Computed values

Niobium replacing hafnium in o-hafnia [Pca2<sub>1</sub>, no. 29] was studied in DD-RSH-CAM (remark: less sure for a partly filled d or f shell; a charge may not be stable; this method missed its lab check), where its (3−/4−) thermodynamic transition level above the valence band edge equals 6.30 eV and its (3−/4−) thermodynamic transition level below the conduction band edge equals 0.81 eV.
Within r²SCAN+rVV10 with spin–orbit coupling, Ti adsorbed on free-standing monolayer 1T-PtS<sub>2</sub> (remark: the same atoms are lower as another defect; one charge is never the lowest in HSE06 (negative U); such values missed their lab check) is found to have a (+/0) thermodynamic transition level above the valence band edge of 0.17 eV, a (+/0) thermodynamic transition level below the conduction band edge of 1.85 eV and a (+1/0) transition level referenced to vacuum of -6.43 eV.
Within hybrid DFT (HSE06), oxygen-for-sulfur substitution paired with a neighbouring sulfur vacancy within the same sulfur sublayer of free-standing 1L 2H-MoS<sub>2</sub> (remark: such values missed their lab check) is found to have a (+/0) thermodynamic transition level above the valence band edge of -0.06 eV, a (+/0) thermodynamic transition level below the conduction band edge of 2.29 eV, a (+1/0) transition level referenced to vacuum of -6.44 eV, a (0/−) thermodynamic transition level above the valence band edge of 1.73 eV, a (0/−) thermodynamic transition level below the conduction band edge of 0.49 eV and a (0/-1) transition level referenced to vacuum of -4.64 eV.
Tungsten replacing zirconium in ferroelectric orthorhombic zirconium dioxide was studied in DD-RSH-CAM (remark: spin-orbit coupling matters here, and is left out; less sure for a partly filled d or f shell), where its (2+/+) thermodynamic transition level above the valence band edge equals 3.67 eV, its (2+/+) thermodynamic transition level below the conduction band edge equals 2.80 eV, its (+/0) thermodynamic transition level above the valence band edge equals 3.92 eV, its (+/0) thermodynamic transition level below the conduction band edge equals 2.55 eV, its (0/−) thermodynamic transition level above the valence band edge equals 5.13 eV and its (0/−) thermodynamic transition level below the conduction band edge equals 1.33 eV.
Within G₀W₀@r²SCAN + r²SCAN relaxation energies, indium replacing calcium in CaF<sub>2</sub> (calcium fluoride) [Fm-3m, no. 225] (remark: an unsure finite-size correction; the host's gap may be too narrow; not converged with the cell's size; not checked against measurements) is found to have a (−/3−) thermodynamic transition level above the valence band edge of 10.80 eV.
Within hybrid DFT (HSE06), P on Mo's site in 2H-MoTe2 [P63/mmc] (remark: a charge may not be stable; this method missed its lab check) is found to have a (−/2−) thermodynamic transition level above the valence band edge of 1.19 eV and a (−/2−) thermodynamic transition level below the conduction band edge of 0.02 eV.
Within hybrid DFT (HSE06), oxygen interstitial (O_i) in low-density amorphous InGaZnO<sub>4</sub>, density 4.75 g/cc (peroxo site, q = 0 geometry: d(O–Zn) = 2.01 Å, d(O–In) = 2.25 Å, d(O′–Ga) = 1.90 Å, d(O′–In) = 2.27 Å) (remark: a learned potential made the glass; not checked against measurements, and a related check on crystals missed; one site in one model) is found to have a (0/2−) thermodynamic transition level above the valence band edge of 1.60 eV.
Boron replacing zinc in ZnTe (zinc telluride) was studied in G₀W₀@r²SCAN + r²SCAN+rVV10 relaxation energies (remark: spin-orbit coupling matters here, and is left out; not converged with the cell's size; not checked against measurements), where its (+/−) thermodynamic transition level above the valence band edge equals 1.90 eV.
Within G₀W₀@r²SCAN + r²SCAN relaxation energies, an interstitial tantalum atom in Si (silicon) (remark: a lower state may be missing; spin-orbit coupling matters here, and is left out; less sure for a partly filled d or f shell; a charge may not be stable; not converged with the cell's size; not checked against measurements) is found to have a (+/0) thermodynamic transition level above the valence band edge of 0.61 eV. In the lab, Si (Fd-3m) shows a defect level below the conduction band of 0.58 eV (for Ta, donor, probably interstitial).
Within hybrid DFT (HSE06), an interstitial platinum atom in GaN (gallium(III) nitride) (remark: a lower state may be missing; spin-orbit coupling matters here, and is left out; less sure for a partly filled d or f shell; a charge may not be stable; the host's gap may be too narrow; this method missed its lab check) is found to have a (4+/2+) thermodynamic transition level above the valence band edge of 0.06 eV and a (4+/2+) thermodynamic transition level below the conduction band edge of 3.15 eV.
Within r²SCAN+rVV10 with HSE06 band edges + a hydrogenic model with r²SCAN's band mass, arsenic replacing oxygen in alpha-stannous oxide [P4/nmm, no. 129] (remark: an unsure finite-size correction; this method missed its lab check) is found to have a (0/−) thermodynamic transition level above the valence band edge of 0.11 eV and a (0/−) thermodynamic transition level below the conduction band edge of 0.16 eV.
Within hybrid DFT (HSE06), a substitutional nickel impurity in C (carbon) [Fd-3m, no. 227] (remark: less sure for a partly filled d or f shell; a charge may not be stable; the host's gap may be too narrow; this method missed its lab check) is found to have a (2+/+) thermodynamic transition level above the valence band edge of 0.29 eV and a (2+/+) thermodynamic transition level below the conduction band edge of 5.00 eV.